DFT results

With r2SCAN+rVV10, we obtain for a Br10CoEr6(011) slab [P-1, #2] (outermost layer Br, subsurface Br (out of ErBr), Br, Er (out of ErBr), Er and ErBr) (remark: 4f levels left out) an isotropic part of the surface stress tensor (positive for tension) of 0.0 N/m.
With r2SCAN, we obtain for a CoPd7(101) slab [I4/mmm, #139] (outermost layer a half-occupied layer of Co, subsurface Pd) an isotropic part of the surface stress tensor (positive for tension) of 1.8 N/m.
With r2SCAN, we obtain for a Fe5O8(100) slab [C2/m, #12] (outermost layer Fe, subsurface 2 O) an isotropic part of the surface stress tensor (positive for tension) of -1.8 N/m.
With r2SCAN, we obtain for a La2NiRh2(010) slab [Cmce, #64] (outermost layer La, subsurface Rh) an isotropic part of the surface stress tensor (positive for tension) of 1.0 N/m.
Calculations on the (01-12) surface of CoNi4 [R-3m] (ending in Ni over Ni and Co) with r2SCAN yield an isotropic part of the surface stress tensor (positive for tension) of 2.0 N/m.
Calculations on the (10-10) surface of K3As [P63/mmc] (ending in half a plane of K over K2As) with r2SCAN+rVV10 yield an isotropic part of the surface stress tensor (positive for tension) of 0.6 N/m.
Calculations on the (0001) surface of GdH3 (gadolinium(III) hydride) [P6_3/mmc, #194] (outermost layer H, subsurface GdH) with r2SCAN yield an isotropic part of the surface stress tensor (positive for tension) of 1.3 N/m.
With r2SCAN, we obtain for the (001) surface of Cs2U2O7 (caesium diuranate) [C2/m, #12] (outermost layer Cs, subsurface O) an isotropic part of the surface stress tensor (positive for tension) of -0.1 N/m.
Calculations on a pyrite-type palladium diantimonide(111) slab (outermost layer 3 Sb, subsurface Sb) with r2SCAN yield an isotropic part of the surface stress tensor (positive for tension) of 0.7 N/m.
Calculations on the (100) surface of Tl2MnF5·H2O [Cmcm] (ending in Tl over F) with r2SCAN+U+rVV10 yield an isotropic part of the surface stress tensor (positive for tension) of 0.3 N/m.
Calculations on the (101) surface of Nb2MoRh [P4/mmm] (ending in half a plane of Mo over Nb) with r2SCAN yield an isotropic part of the surface stress tensor (positive for tension) of 2.3 N/m.
With r2SCAN, we obtain for a cubic Laves phase EuRh2(100) slab (outermost layer a half-occupied layer of Rh, subsurface Eu) an isotropic part of the surface stress tensor (positive for tension) of 1.8 N/m.
With r2SCAN+rVV10, we obtain for a Hg4Te5Zn(11-20) slab [R3m, #160] (outermost layer Hg4Te5Zn, subsurface Hg4Te5Zn) an isotropic part of the surface stress tensor (positive for tension) of 0.4 N/m.
Calculations on the (102) surface of HgCdSe2 [I-42d] (ending in HgCdSe2 over HgCdSe2) with r2SCAN+rVV10 yield an isotropic part of the surface stress tensor (positive for tension) of 0.3 N/m.
With r2SCAN+rVV10, we obtain for a Se3TeZn4(11-20) slab [R3m, #160] (outermost layer Se3TeZn4, subsurface Se3TeZn4) an isotropic part of the surface stress tensor (positive for tension) of 0.4 N/m.
Calculations on the (001) surface of Sc4ZrO [C2/c] (ending in half a plane of O over Sc) with r2SCAN yield an isotropic part of the surface stress tensor (positive for tension) of 0.7 N/m.
With r2SCAN, we obtain for the (10-11) surface of Ti2W5 [R-3m] (ending in Ti over W) an isotropic part of the surface stress tensor (positive for tension) of 2.3 N/m.
With r2SCAN+rVV10, we obtain for a C2H8Br3CuNO(011) slab [P-1, #2] (outermost layer 2 H, subsurface 2 H and C) an isotropic part of the surface stress tensor (positive for tension) of 0.2 N/m.
Calculations on a CdCu2Se2SiTe2(010) slab [Fmm2, #42] (outermost layer a half-occupied layer of Cu, subsurface Te) with r2SCAN+rVV10 yield an isotropic part of the surface stress tensor (positive for tension) of 0.3 N/m.
Calculations on the (110) surface of Cd2TeS [I-42d] (ending in Cd over TeS) with r2SCAN+rVV10 yield an isotropic part of the surface stress tensor (positive for tension) of 0.2 N/m.
With r2SCAN, we obtain for a GeSi3Ti4(100) slab [P2_1/m, #11] (outermost layer Ti2Si2, subsurface GeSi) an isotropic part of the surface stress tensor (positive for tension) of 1.3 N/m.
With r2SCAN, we obtain for an AsCuGa2Se2(116) slab [I-4m2, #119] (outermost layer AsCuGa2Se2, subsurface AsCuGa2Se2) an isotropic part of the surface stress tensor (positive for tension) of 0.5 N/m.
Calculations on a β-iron monoboride(001) slab (outermost layer FeB, subsurface FeB) with r2SCAN yield an isotropic part of the surface stress tensor (positive for tension) of 3.4 N/m.
With r2SCAN, we obtain for a FeGeNb(120) slab [Amm2, #38] (outermost layer a half-occupied layer of Fe, subsurface Nb) an isotropic part of the surface stress tensor (positive for tension) of -0.2 N/m.